crystal & symmetry & case & theory & remark & result \\
\hline
HfSi3O8 & R3m & - & LDA & - & volume 19.2 Å³/atom \\
orthorhombic LaLuO$_3$ & - & +1.6% biaxial (010) strain at constant perpendicular cell length & PBEsol & - & hole mass (harmonic mean over directions) 1.066 m_e; energy relative to the unstrained cell 7.647 meV/atom; mean in-plane stress, positive in tension 5.562 GPa \\
CoFeNi$_2$ & Pmmm & - & MEAM (force field) & not the ground state & volume 11.3 Å³/atom \\
Mo$_2$S$_3$Se$_5$W$_2$ & P3m1 & - & PBE+D3(BJ) & - & volume 18.8 Å³/atom \\